Calculated properties

wurtzite zinc(II) oxide, N–N complex ($\mathrm{N_{O}}$–$\mathrm{N_{O}}$), charge +1, spin 1/2, about C1 symmetry, nucleus: Zn with 3 O at 1.92 to 1.93 Å and 1 N at 2.16 Å, 2.16 Å from the atom with the most spin
functional: r2SCAN on HSE06 geometries
remark: this charge is never the stable one
quadrupole coupling eQVzz/h of ⁶⁷Zn: 43.2 MHz
net spin on the atom (in its Voronoi cell): 0.018 electrons